Compound	Space group	Functional	Result
Fe2CoPt4Cu	P4mm	DFT-r2SCAN	states at the Fermi level per eV per atom of its element (Fe 3d) 0.82; states at the Fermi level per eV per atom of its element (Co 3d) 1.15; states at the Fermi level per eV per atom of its element (Pt 5d) 0.30; states at the Fermi level per eV per atom of its element (Cu 3d) 0.19
Pd$_{4}$Cu$_{3}$Ga	I4/mmm, tetragonal	DFT-r2SCAN	mean Bader charge (Pd) -0.34 e; mean Bader charge (Cu) 0.23 e; mean Bader charge (Ga) 0.68 e